Calculated properties

Task: estimate the HSE06 ΔSCF on r2SCAN geometries result for substitutional S complexed with the O interstitial (S_Si–O_i) in diamond cubic silicon [Fd-3m, cubic] (charge +2, atom: S with 4 Si at 2.33 to 2.47 Å and 1 O at 2.84 Å, part of the defect) (remark: such values missed their lab check, which had only other elements; one k-point can split like atoms by about 0.3 eV; less sure, as charge may have moved towards the hole).
Answer: S 2p core-level binding energy shift relative to substitutional S on the Si site in charge state 0 1.43 eV

Q: What does optB88-vdW//rev-vdW-DF2 give for the reaction Ru(cymene)(chd)* → Ru(chd)* + cymene* on Ru(0001) (chd: 1,3-cyclohexadiene, cymene: p-cymene) (remark: the same calculation in rev-vdW-DF2 missed its lab check; the path may rise further; only an estimate, as no saddle converged)?
A: The transition-state energy relative to the adsorbed reactant is 1.02 eV and the apparent activation energy relative to the gas-phase reactant is -0.74 eV.

Task: estimate the transition-state theory on r2SCAN+rVV10 result for the reaction Hf(NMe2)4 → HfC8H24N4(H)* (in which the surface's O-H bond parts, with what it took from the surface in brackets; Hf(NMe2)4 = tetrakis(dimethylamido)hafnium) at a full inhibitor layer of (diethylamino)trimethylsilane (bound by SiMe3(NEt2) + H* → SiC3H9* + C4H11N; 2.5 per nm²), less one molecule per cell, on a-HfO2 with an OH site density of 6.7 sites/nm² (1.19 nm² supercell, gas pressure 10 Pa) (remark: not checked against measurements; one patch of a glass that a learned potential made; with estimated vibrations).
Answer: log₁₀ of the Arrhenius prefactor for the surface reaction starting from the adsorbed state, in s⁻¹, at 250 °C 9.9 and log10 of the rate constant from the adsorbed state in s⁻¹ at 250 °C 7.0

Task: estimate the r2SCAN + T-matrix and Boltzmann transport result for a substitutional Ca impurity at the Ga site (Ca_Ga) in β-gallia [C2/m, monoclinic] (octahedral Ga position, defect charge -1, N_defect = 1 x 10^20 cm^-3, carrier scattering of phonons omitted) (remark: this method missed its lab check on dopants that give free carriers; the defect's scattering is probably a little low; the longest shear waves are probably too slow).
Answer: average phonon-defect scattering rate at 1 THz 0.25 ns⁻¹

Q: What does r2SCAN+rVV10 give for a free-standing (10-10) film of 9 cation layers cut from α (corundum, R-3c) Al2O3 (indexed on a 4.8 × 4.8 × 13.0 Å cell, bare) (remark: not checked against measurements)?
A: The specific surface energy (mean of both faces) is 2.66 J/m², the energy relative to the bulk α (corundum, R-3c) phase is 568.1 meV per cation and the magnitude of the vacuum-level step across the film is 0.00 eV.

Task: estimate the BEEF-vdW on rescaled rev-vdW-DF2 geometries result for Ga in place of one Si atom 1.5 Å below the Si-terminated IrSi(011) surface (axes b < a < c) (remark: the same calculation in rev-vdW-DF2 missed its lab check on pure metals).
Answer: energy change on replacing one silicon atom with gallium drawn from gaseous GaH3 less 3/2 H2, the removed atom going to solid silicon -0.42 eV and energy change on moving the impurity to this site from an equivalent site 4.5 Å below the surface -0.02 eV

Q: What does ωB97M-V//ωB97X-D3(BJ) give for the gas-phase dissociation TeHF → TeH + F (remark: not checked against measurements)?
A: The dissociation energy at 0 K is 3.35 eV.

Task: estimate the transition-state theory on rev-vdW-DF2//r2SCAN+rVV10 result for pentanenitrile adsorbed on SiOCH, modeled as methylated amorphous SiO2 with 2.8 Si-CH3 and 1.4 OH per nm² (1.45 nm² surface unit cell) (remark: not checked against measurements; one patch of a glass that a learned potential made; the slab may have a lower form).
Answer: activation energy for molecular desorption from the Arrhenius equation at 250 °C 0.75 eV, log10 of the molecular desorption rate constant in s⁻¹ at 150 °C 8.7, log10 of the molecular desorption rate constant in s⁻¹ at 250 °C 10.4, log10 of the molecular desorption rate constant in s⁻¹ at 350 °C 11.5 and log10 of the molecular desorption rate constant in s⁻¹ at 450 °C 12.3

Task: estimate the HSE06 on r2SCAN geometries result for an O atom (bonded to 2 In and 1 Zn; 2.84 Å from the defect) at an O vacancy holding two H (charge +2; as one H on metal and a hydroxyl; the missing O was bonded to 1 In and 3 Zn; nearest metals Zn at 1.9 Å, Zn at 2.0 Å, Zn at 2.4 Å, In at 2.6 Å and Ga at 3.1 Å) in amorphous In-Ga-Zn oxide (In:Ga:Zn = 1:1:4) (remark: such values missed their lab check; a learned potential made the glass).
Answer: oxygen-17 quadrupolar coupling C_Q 6.26 MHz

Task: estimate the r²SCAN result for cubic iridium (Ir) [Fm-3m, cubic] (under uniaxial tension along [221], all other stress components relaxed) (remark: past the first instability in r2SCAN).
Answer: spacing of the Ir-Ir neighbours stretched most by the load at 7.5% strain in tension 2.912 Å, spacing of the Ir-Ir neighbours stretched most by the load at 8.8% strain in tension 2.949 Å, spacing of the Ir-Ir neighbours stretched most by the load at 10% strain in tension 2.987 Å, spacing of the Ir-Ir neighbours stretched most by the load at 11.2% strain in tension 3.027 Å and spacing of the Ir-Ir neighbours stretched most by the load at 12.5% strain in tension 3.072 Å

Q: What does r²SCAN give for an O atom (bonded to 2 In and 1 Ga; 3.42 Å from the defect) at interstitial H (charge +1; as a hydroxyl; nearest metals Zn at 2.6 Å, In at 2.6 Å, In at 2.7 Å, Ga at 3.3 Å and Ga at 3.6 Å) in amorphous InGaZnO4 with a low mass density of 4.75 g cm⁻³ (remark: not checked against measurements; a learned potential made the glass; includes a lasting rearrangement of the glass; without the cell's charged background, about 0.2 eV higher per unit of positive charge; with the core hole its sign may differ)?
A: The O 1s binding energy shift without final-state effects, relative to the O average in the defect-free film is -0.17 eV and the initial-state O 1s core-level binding energy shift relative to the same atom in the defect-free structure is -0.12 eV.

Q: What does PBE0-D3(BJ)//ωB97X-D3(BJ) give for cleavage of the Ga(AsH3)–H bond in gas-phase GaH(AsH3) (remark: not checked against measurements)?
A: The dissociation energy at 0 K is 2.68 eV.